First-principles data

Crystal  Symmetry  Case  Theory  Result
HfZr2C3  I4/mmm  P_C defect (next to 4 Hf and 2 Zr), 1 out of 15  r2SCAN meta-GGA  lattice parameter a 3.344 Å; c-axis lattice parameter 14.19 Å; average nearest-neighbor distance at the 6-coordinate dopant site 2.488 Å; ΔV/V (per-atom volumes) 2.708 %
D022 TaAl3  I4/mmm  Be substituting for Al (site 1 of 2), 16.7% Be  HSE06 hybrid DFT  DOS within ~0.4 eV of EF 0.219 states/eV per atom